Computed values

With r2SCAN+U, we obtain for MnTiF7 [Imma] an energy of formation of -3.15 eV/atom.

Calculations on K2RhN2 [P-3m1] with DFT-r2SCAN yield an energy of formation of -0.16 eV/atom.

Calculations on NbAuAl [P-6m2] with DFT-r2SCAN yield an energy of formation of -0.29 eV/atom.

Calculations on calcium ferrite [I-4] with r2SCAN+U yield an energy of formation of -2.07 eV/atom. In experiments on CaFe2O4 (Pnma), the formation enthalpy is -363.37 kcal/mol (298 K).

Calculations on UON [F-43m] with DFT-PBEsol yield an energy of formation of -2.38 eV/atom.

Calculations on BaB2OF6 [C2/c] with DFT-PBE yield an energy of formation of -3.16 eV/atom.

Calculations on Tl2YAuTe3 [P-1] with r2SCAN+rVV10 yield an energy of formation of -0.76 eV/atom.

With DFT-r2SCAN, we obtain for Rb2LiScF6 [Fm-3m] an energy of formation of -3.60 eV/atom.

With r2SCAN+U, we obtain for MgCrO2 [C2/m] an energy of formation of -2.40 eV/atom.

Calculations on Na2LaSiO4F [I4/mcm] with DFT-PBEsol yield an energy of formation of -2.89 eV/atom.

With DFT-r2SCAN, we obtain for NaTl2InF6 [Fm-3m] an energy of formation of -2.55 eV/atom.

With DFT-PBE, we obtain for HfTaFe2Sb2 [I-42d] an energy of formation of -0.32 eV/atom.

With r2SCAN+U, we obtain for LiAl2Cr3O8 [R3m] an energy of formation of -2.74 eV/atom.

Calculations on Ca2Ni5O8 [Immm] with PBE+U yield an energy of formation of -1.42 eV/atom.

Calculations on Sc8Rh7 [Pm-3m] with DFT-PBE yield an energy of formation of -0.91 eV/atom.

With r2SCAN+rVV10, we obtain for CsPS3 [Cc] an energy of formation of -0.81 eV/atom.